substitutional nitrogen impurity (N_O) in an amorphous oxide of In and Ga in the atomic ratio 3:1, parent site O, CN = 4: Ga (1.91 Å), In (2.20, 2.21, 2.33 Å) by DFT (r2SCAN) (remark: a learned potential made the glass; not checked against measurements, and a related check on crystals missed; a single hole may be bound too weakly; one site in one model) => effective two-electron correlation energy (U_eff) -0.68 eV